DFT results

RbCuWO4 in I-4, +1.5% biaxial strain in the (001) plane by DD-r²SCANH -> computed bandgap 4.26 eV
Pb3O4 in Pbam by DFT-HSE06 -> computed bandgap 2.04 eV; vs observed: Pb3O4 (P42/mbc): band gap = 2.1 eV (diffuse reflectance spectroscopy)
Ti4CrMoNi2 in #123 by LAK -> computed bandgap 0.00 eV
ordered Cd0.75Zn0.25S in #166 by SCAN+rVV10 -> computed bandgap 0.47 eV